compound & space group & case & theory & remark & result \\
\hline
Nb11Al4 & P2/m & (10-1) surface & r²SCAN & on the Nb3Al side of (10−1), with the saddle 0.45 eV below the gas & dissociative adsorption barrier of gas-phase H$_2$ (r2SCAN) 0 eV \\
hexagonal Gd$_2$O$_3$ (01$\bar{1}$1) & - & - & r²SCAN & on (01−11), next to Gd and O & dissociative adsorption barrier of gas-phase H$_2$ (r2SCAN) 0.15 eV; DFT-r2SCAN reaction barrier for H$_2$ dissociation from the adsorbed molecular precursor 0.24 eV; H$_2$ dissociation TS energy (r2SCAN) 0.15 eV; r2SCAN dissociative adsorption energy of H$_2$ (adjacent fragments) -0.03 eV \\
tetragonal Ag1 Al3 As2 Te2 (001) & No. 115 & - & r²SCAN & on (001), next to Ag and Te & dissociative adsorption barrier of gas-phase H$_2$ (r2SCAN) 1.736 eV; r2SCAN dissociative adsorption energy of H$_2$ (adjacent fragments) 1.58 eV; H$_2$ dissociation TS energy (r2SCAN) 1.74 eV \\
Ra5ScO6 & C2/m & (11-1) surface & r²SCAN & on (11−1), next to O and Ra & dissociative adsorption barrier of gas-phase H$_2$ (r2SCAN) 0.248 eV; r2SCAN dissociative adsorption energy of H$_2$ (adjacent fragments) -0.08 eV \\